First-principles data

With HSE06+BSE, we obtain for C6H5BrN2 (P-1) (at 4 GPa) a binding energy of the lowest direct exciton of 0.721 eV and an energy of the lowest bright exciton of 2.138 eV.
Calculations on Ca2VO4 (I4/mmm) with MVS yield a net magnetic moment of 0.14 μB per atom.
Calculations on Bi3Se3O2 (I4/mmm) with r2SCAN+D3(BJ) yield a formation energy of -0.80 eV per atom.
With rMS-RPBEl, we obtain for SnSiC3 (R3m) a density of states within about 0.2 eV of the Fermi level of 0.129 states/eV per atom.
With LDA, we obtain for C4H10N2S4 (P2_1/c) (+3% shear strain between [010] and [001]) a mean electron effective mass of 1.29 electron masses.
With HSE, we obtain for AgCl3 (R-3m) a volume of 27.7 Å³ per atom.
With MACE-MPA-0 (machine-learned potential), we obtain for Mg4CdBeS6 (P2/m) (remark: without LO-TO splitting) a highest zone-center phonon frequency of 528 cm⁻¹.
With r²SCAN, we obtain for CrNbCN (C2/m) a net magnetic moment of 0.56 μB per atom.
With MS1, we obtain for NaMoTl2F6 (Fm-3m) a formation energy of -2.21 eV per atom.
Calculations on ordered In0.4Ga0.6N (R3m) with PET-MAD-S 1.6 (machine-learned potential) yield an elastic constant C44 of 63.19 GPa, a Poisson's ratio (Hill average) of 0.294, a Vickers hardness (empirical estimate) of 11.75 GPa, a longitudinal speed of sound in a polycrystal of 6.411 km/s, a transverse speed of sound in a polycrystal of 3.464 km/s and an elastic Debye temperature of 489.2 K.
Calculations on Cd2InSbO6 (R3) with optPBE-vdW (remark: without LO-TO splitting) yield a highest zone-center phonon frequency of 648 cm⁻¹.
With r2SCAN+D3(BJ), we obtain for C10H4O2S4 (P-1) (remark: doubtful) a hole mass (harmonic mean over directions) of 3.163 m_e.